Computed values

[HSE03] HfMn5O6 [#174] (remark: not the ground state): magnetization M = 1.9 Bohr magnetons per atom